DFT results

We ran optB88-vdW on Lu2 N2 Zr1 [R-3m, #166] and found that its calculated bandgap is 0.00 eV.